Simulation summary

1. tetragonal silver mercury scandium selenide AgHg$_{2}$ScSe$_{4}$ in I-42m, no. 121: r2SCAN atomic volume 28.6 Å³ per atom
2. monoclinic rubidium lanthanum bismuth selenide Rb$_{2}$LaBiSe$_{4}$ in P2/m, no. 10: r2SCAN atomic volume 33.3 Å³ per atom
3. orthorhombic osmium phosphide OsP$_{4}$ in C222$_{1}$, no. 20: PBEsol atomic volume 15.4 Å³ per atom
4. triclinic barium sulfide Ba$_{2}$S$_{3}$ in P-1, no. 2: PBEsol atomic volume 28.7 Å³ per atom